Task: estimate the r2SCAN+rVV10 result for ZnCuTe2 in I-42d.
Answer: shear modulus μ 11 GPa and Young modulus 32 GPa

Task: estimate the r2SCAN with the coupling to phonons result for MoZrN in P4/nmm.
Answer: r2SCAN Sommerfeld coefficient 4.38 mJ/(mol K²)

Task: estimate the the RPA on formation and cohesion (on r2SCAN's orbitals) result for K3Sb in P6_3/mmc.
Answer: RPA formation energy -0.52 eV atom⁻¹
As measured, it has a formation enthalpy of -188 kJ/mol, or -0.487 eV/atom (hexagonal DO18, 298 K).

Q: What does r²SCAN give for the (021) surface of CaRh5As3 in Cmcm?
A: The specific surface energy is 1.32 J/m².

Q: What does r²SCAN give for CrGe in P2_13?
A: The bulk modulus B0 is 75 GPa.

Task: estimate the r2SCAN+rVV10 result for SnPdY2 in Fm-3m.
Answer: magnetization M 0.00 μ_B/atom

Task: estimate the r²SCAN result for AlCaLiN2 in P2_1/c.
Answer: bulk modulus B0 118 GPa

Task: estimate the HSE result for CuSbS in Pnma.
Answer: Young modulus 67.5 GPa, shear modulus μ 26 GPa and bulk modulus 55 GPa